Simulation summary

hydroxyl-covered monoclinic ZrO2(001) with a bridging OH density of 7.5 × 10¹⁴ cm⁻², surface Zr atom (bonded to 6 O, and to O of the adsorbate; 1.0 Å below the adsorbate-free surface's top heavy atom) beside the adsorbed product of the step O-H* + AlMe2(OiPr) → O-AlMe(OiPr)* + CH4, at a coverage of 0.93/nm² by PBEsol ΔSCF on r²SCAN+rVV10 geometries (remark: its lab check passed, but had no case like this; the product may have lower forms; less sure for a transition metal in a compound) => Zr 3d5/2 core-level shift with respect to the substrate line -0.08 eV